ScGaO₃ (C2/c); r2SCAN; electron band mass 0.50 m_e
TiSn₂Se₆, two-dimensional crystal, in-plane εxx = εyy = +4%; PBEsol; E_vac − E_CBM 5.77 eV
Zn₆SSe₂Te₃ (Amm2); PBEsol; aggregate compressional wave velocity VP 4.144 km/s; polycrystalline transverse sound velocity 2.210 km/s; Debye temperature (elastic) 253.2 K
In₃AsS₃ (P2₁/m); r2SCAN; computed energy gap 0.00 eV
Pt₃ZrTeSe₇ (P3m1), at 0.5 GPa; r2SCAN+D3(BJ); N(E) within ~0.4 eV of EF 0.247 states/eV per atom
La₂YO₂ (I4/mmm); HSE06; computed energy gap 0.00 eV
Rb₂CaBr₂I₂ (I4/mmm); PBEsol; electron band mass 0.32 m_e
ordered Pt₅Se₀.₅S₃.₅ (P1); SevenNet-0 (machine-learned potential); ΔHf -0.31 eV atom⁻¹
Si2H4O2SSe (Pc); HSE06+D3; computed energy gap 4.33 eV
Ir5Pd (P-3m1); MACE-MPA-0 (machine-learned potential); mean atomic volume 14.5 A^3/atom
Pd₂TeSe₆ (P3̄1m); HSE06; lowest ω_opt(Γ) (< 0 if imaginary) 46.48 cm⁻¹
TaRhCo₄ (F4̄3m); PBEsol; ΔHf -0.19 eV atom⁻¹